First-principles data

We ran r2SCAN on intermetallic Sc2Co3In9 (Cmcm) and found that its volume is 19 Å³ per atom.

We ran r2SCAN on intermetallic Pd3Au2Sn8 (Cmmm) and found that its interband ε2 (0.5 eV) is 147, its interband ε2 (0.75 eV) is 79, its interband ε2 (1 eV) is 57, its interband ε2 (1.25 eV) is 38, its interband ε2 (1.5 eV) is 24 and its interband ε2 (2 eV) is 14.

When intermetallic PtAg6Au5 (Immm) is calculated with r2SCAN, the permittivity at 633 nm (ε1) is -12 and the permittivity at 633 nm (ε2) is 8.1.

We ran r²SCAN+rVV10 on lanthanum bismuth copper selenide (La2BiCuSe5) (Cmc21) and found that its elastic constant (C11) is 124 GPa, its elastic constant (C12) is 43.6 GPa, its elastic constant (C13) is 53.3 GPa, its elastic constant (C22) is 127 GPa, its elastic constant (C23) is 40.7 GPa and its elastic constant (C33) is 108 GPa.

We ran r2SCAN on yttrium aluminum silicide (Y5AlSi5) (Cmcm) and found that its elastic constant (C44) is 52.4 GPa, its elastic constant (C55) is 83.5 GPa and its elastic constant (C66) is 66.2 GPa.

We ran r2SCAN on intermetallic CaMgPdGa2 (Imm2) and found that its mean Bader basin volume (Ca) is 14.7 Å³, its mean Bader basin volume (Mg) is 6.8 Å³, its mean Bader basin volume (Pd) is 29.4 Å³ and its mean Bader basin volume (Ga) is 25.0 Å³.

When IrSbBr6 (C2) is calculated with r²SCAN+rVV10, the mean electron mass is 1.60 electron masses.

When intermetallic RhPd2Al3 (P-3m1) is calculated with r2SCAN, the permittivity at 633 nm (ε1) is -5.1 and the permittivity at 633 nm (ε2) is 5.7.

When Pb(OH)Br (Pnma) is calculated with r²SCAN shifted to the HSE06 gap, the refractive index at long wavelengths is 2.14, the electronic permittivity is 4.60, the refractive index at 589 nm is 2.23, the birefringence at long wavelengths is 0.070, the birefringence at 589 nm is 0.087 and the Abbe number is 18.

We ran r2SCAN on intermetallic Pd6AlSn (P4/mmm) and found that its resistivity times mean free path along worst axis is 13.8 ×10⁻¹⁶ Ω m².

We ran HSE06 on CdI2-type zirconium ditelluride and found that its theoretical band gap with spin-orbit coupling is 0.00 eV.

We ran r2SCAN on intermetallic Mg3RhSn2 (Immm) and found that its colour CIELAB (L*) is 77, its colour CIELAB (a*) is 1, its colour CIELAB (b*) is 7 and its colour CIELAB (C*) is 7.

When silver rhodium selenide (AgRhSe4) (P2/m) is calculated with r2SCAN, the plasma frequency is 1.28 eV, the rms Fermi velocity is 3.03 ×10⁵ m/s, the resistivity times mean free path is 96.5 ×10⁻¹⁶ Ω m², the lowest plasma frequency is 0.59 eV, the highest plasma frequency is 1.55 eV and the resistivity times mean free path along best axis is 67.0 ×10⁻¹⁶ Ω m².

When FrBrCl2 (R-3m) is calculated with r²SCAN+rVV10, the energy of formation is -1.3 eV per atom.

When AgAu4Bi (F-43m) is calculated with r2SCAN, the energy of formation is 0.1 eV per atom.

When Mn3PSe8 (R-3m) is calculated with r²SCAN+rVV10, the shear modulus is 22.8 GPa, the Young's modulus is 56.9 GPa, the Poisson ratio is 0.25, the density is 5.34 g/cm³, the hydrostatic bulk modulus is 29.6 GPa and the universal anisotropy index is 5.6.